First-principles data

| crystal | space group | case | functional | remark | result |
|---|---|---|---|---|---|
| gas-phase dissociative ionization e⁻ + GeCl2(NEt2) → GeCl2⁺ + NEt2 + 2 e⁻ | - | - | PBE0-D3(BJ)//ωB97X-D3(BJ) | not checked against measurements | 0 K thermochemical limit for the reaction 11.25 eV |
| the aqueous cleavage of the Si-Si bond of Si(SiH3)(OH)F-SiH3 (a cluster model of silicon) by HF | - | 3 further explicit waters, etchant at 1 mol/L, associative path | PBE0-D3(BJ)/SMD//B3LYP-D4 | this method missed its lab check; the change with temperature is unreliable | log10(k_Eyring/s⁻¹) per bond at 80 °C with 1 mol/L etchant 0.1 |
| isolated neutral Sc–Tl atom pair | - | lowest electronic state found, relative to the separate atoms | scalar-relativistic ωB97M-V | not checked against measurements | pair potential V(r) at r = 0.3 Å 9612.7 eV; pair potential V(r) at r = 0.35 Å 6454.9 eV; pair potential V(r) at r = 0.4 Å 4441.0 eV; pair potential V(r) at r = 0.45 Å 3140.3 eV; pair potential V(r) at r = 0.5 Å 2287.5 eV; pair potential V(r) at r = 0.6 Å 1291.2 eV |
| the reaction Ru(cymene)* → Ru* + cymene* on Ru(10-11) | - | cymene: p-cymene | optB88-vdW//rev-vdW-DF2 | this method puts whole depositions too far uphill | energy change of the surface reaction, each species adsorbed on its own -0.16 eV |
| adsorbate-free monoclinic HfO₂(-111) surface | - | ordered monolayer of the carboxylic acid C13H26O2 (R-COOH → RCOO* + H*, R = dodecyl, H* on a surface anion), 2.29 molecules per nm², 1 per cell | rev-vdW-DF2 | this kind of calculation missed its lab check; such changes were mostly too negative | work function shift ΔΦ on coating (vacuum-level step, excluding band bending) -1.47 eV |
| the gas-phase dissociative electron attachment e⁻ + α-terpinene → C9H13⁻ (SMILES C[CH]C1=CC=C(C)CC1) + CH3 | - | parent molecule: 1-isopropyl-4-methyl-1,3-cyclohexadiene | r2SCAN-D4//ωB97X-D3(BJ) | not checked against measurements | 0 K thermochemical limit for the reaction 1.80 eV |
| a-ZrO₂/a-Al₂O₃ stack | - | Al atom (bonded to 6 O at 1.84 to 2.05 Å; 0.1 Å into the amorphous ZrO2 from the interface) in a stack | HSE06 | one small model of the interface | ground-state IAO charge of Al 1.18 e |
| Al | Fm-3m | B step (close-packed, with a triangular microfacet) on the (111) surface, unreconstructed, one layer high, from the vicinal (775) surface with terraces 15.6 Å wide | r2SCAN+rVV10 on rescaled PBEsol geometries | this method missed its lab check | step formation energy E_step per unit cell along the step 267 meV; E_step per unit length 94.9 meV/Å |
| bare W(110) surface | - | H2O adsorbed on a full inhibitor layer of 2,2,6,6-tetramethyl-3,5-heptanedione (enol) (bound by Hthd → C11H19O2* + ½ H2; 1.3 per nm²), 1.48 nm² cell | transition-state theory on optB88-vdW//r2SCAN+rVV10 | r2SCAN+rVV10 missed its lab check on layers' densities and losses | activation energy of non-dissociative desorption at 250 °C (Arrhenius) 0.47 eV; log10(k_des/s⁻¹) for molecular desorption at 150 °C 10.0; log10(k_des/s⁻¹) for molecular desorption at 250 °C 11.1; log10(k_des/s⁻¹) for molecular desorption at 350 °C 11.8; log10(k_des/s⁻¹) for molecular desorption at 450 °C 12.3 |
| CdHf₂ | I4/mmm | r2SCAN structure | r2SCAN + Boltzmann transport with a constant relaxation time | this method missed its lab check on Hall coefficients for a constant mean free path; a component's sign depends on the scattering that is assumed | normal Hall coefficient at 295 K (low field along a, negative for n-type conduction) 14.1 ×10⁻¹⁰ m³/C; low-field ordinary Hall coeff. (295 K, B ∥ c, n-type negative) 0.765 ×10⁻¹⁰ m³/C; direction-averaged initial slope dρ_H/dB of the ordinary Hall resistivity at 295 K (negative if electron-like) 9.65 ×10⁻¹⁰ m³/C |
| GaAs | - | Ga on the As site, charge -1, spin 1/2, about C3v symmetry, nucleus: As with 4 Ga at 2.45 Å, 7.96 Å from the atom with the most spin, mean of 3 alike | DD-PBE0 on HSE06 geometries | the isotropic part lacks core polarization | Fermi contact hyperfine constant of ⁷⁵As 4.00 MHz; ⁷⁵As dipolar hyperfine coupling A_dip (A∥ = A_iso + 2A_dip) 3.50 MHz |
| anatase TiO2 with 2 Sc for Ti and 1 W for Ti in 8 formula units | - | lowest arrangement found, stress-free, space group Cm | r2SCAN+rVV10 | not checked against measurements | O weight at the valence band maximum (VBM) 0.98; CBM Ti fraction 0.94 |
| SiBrCl₂(ads) → SiCl₂(ads) + Br(ads) on Si-terminated tetragonal WSi₂(112) | - | - | harmonic transition-state theory on RPBE//rev-vdW-DF2 | the saddle is mainly another motion than the bond's breaking | log10 of the rate constant of the forward reaction in s⁻¹ at 200 °C 6.5; log10 of the rate constant of the forward reaction in s⁻¹ at 300 °C 7.5; log10 of the rate constant of the forward reaction in s⁻¹ at 400 °C 8.2; log10 of the reverse rate constant in s⁻¹ at 300 °C, per site at unit coverages 5.2 |
| clean, distorted cubic TaN(100) surface | - | surface Ta atom (bonded to 5 N, and to N of the adsorbate; 0.4 Å below the adsorbate-free surface's top heavy atom; one of 2 alike) beside intact adsorbed HfCp(NMe2)3, coverage 0.65 per nm² | r2SCAN ΔSCF on r2SCAN+rVV10 geometries | its lab check passed, but had no case like this; the thin slab distorts; the surface is metastable, as it has a lower form; the slab is probably too thin, so it may be 0.4 eV off; a bond of the surface opens | Ta 4f7/2 core-level shift with respect to the substrate line -0.19 eV; initial-state contribution to the substrate-referenced tantalum 4f7/2 binding-energy shift -0.29 eV; final-state contribution to the Ta 4f7/2 core-level shift relative to the substrate peak 0.10 eV |
| bare Mo(110) | - | reaction Ru(dmbd)(CO)3 → Ru(CO)3* + dmbd* (Ru(dmbd)(CO)3 = tricarbonyl(2,3-dimethylbutadiene)ruthenium), 1.12 nm² cell, gas at 10 Pa | transition-state theory on r2SCAN+rVV10 | this method missed its lab check on sticking probabilities; from a constrained structure, not a true saddle; with estimated vibrations | log10 of the net rate per site in s⁻¹ at 150 °C, ignoring competing reactions 2.1; log10 of the net rate per site in s⁻¹ at 250 °C, ignoring competing reactions 3.9; log10 of the net rate per site in s⁻¹ at 350 °C, ignoring competing reactions 4.0; log10 of the net rate per site in s⁻¹ at 450 °C, ignoring competing reactions 3.9 |
| gas-phase ion-pair formation e⁻ + Ta(O)Me2 → TaMe2⁺ + O⁻ + e⁻ | - | - | r2SCAN-D4//ωB97X-D3(BJ) | not checked against measurements | 0 K thermochemical limit for the reaction 13.43 eV |